Simulation summary

| formula | symmetry | case | functional | remark | surface formation energy [J/m2] |
|---|---|---|---|---|---|
| orthorhombic GdInO₃ | - | (100) facet, slab thickness = 8.8 Å | DFT-PBEsol | - | 1.23 |
| Sc4AsS3 | I4/mmm | (100) surface, 10.4 Å film | DFT-r2SCAN | - | 0.65 |
| CsCaSbCl₆ | P312 | (11-20) facet, slab thickness = 10.5 Å | DFT-HSE06 | - | 0.16 |
| VIr₃ | P6₃/mmc | (10-10) facet, slab thickness = 9.4 Å | DFT-PBEsol | - | 3.25 |
| Sc₅Pd₄Zn | P4/mmm | (110) facet, slab thickness = 6.9 Å | DFT-PBEsol | - | 1.37 |
| Cu₄MnSe₄ | I-42m | (001) facet, slab thickness = 5.6 Å | BLYP | doubtful: it includes the strain energy of another functional's geometry | 0.38 |
| La₂Pd₆B | P-3m1 | (0001) facet, slab thickness = 5.3 Å | DFT-HSE06 | doubtful: it includes the strain energy of another functional's geometry | 0.78 |
| TiCo₆Si₆ | P6/mmm | (10-11) facet, slab thickness = 3.6 Å | DFT-HSE06 | doubtful: it includes the strain energy of another functional's geometry | 1.70 |